{"compound": "β-TaLi3O4", "space_group": "No. 15", "system": "point defect H_i", "method": "r²SCAN, against HSE06's band edges", "position of the defect's donor level below E_CBM [eV]": 1.56, "energy separation between the deepest defect level and the nearest band edge [eV]": 1.56, "acceptor ionization energy [eV]": 4.65, "defect formation energy of the +1 hydrogen interstitial at the valence band edge with respect to gaseous H2 [eV]": -2.11}
{"compound": "chalcopyrite Ga2AsP", "system": "point defect H_i", "method": "r²SCAN, against HSE06's band edges", "position of the defect's donor level below E_CBM [eV]": 1.01, "acceptor ionization energy [eV]": 1.03, "energy separation between the deepest defect level and the nearest band edge [eV]": 1.01, "formation energy of H_i⁺ at the VBM [eV]": 1.28}
{"compound": "PdCs2Te2", "space_group": "No. 59", "system": "point defect H_i", "method": "r²SCAN+rVV10, against HSE06's band edges", "position of the defect's donor level below E_CBM [eV]": 0.88, "energy separation between the deepest defect level and the nearest band edge [eV]": 0.40, "formation energy of H_i⁺ at the VBM [eV]": 1.16}
{"compound": "AlZnSbTe", "space_group": "No. 160", "system": "point defect H_i", "method": "r²SCAN+rVV10, against HSE06's band edges", "position of the defect's donor level below E_CBM [eV]": 1.21, "acceptor ionization energy [eV]": 0.84, "energy separation between the deepest defect level and the nearest band edge [eV]": 0.84, "formation energy of H_i⁺ at the VBM [eV]": 1.07}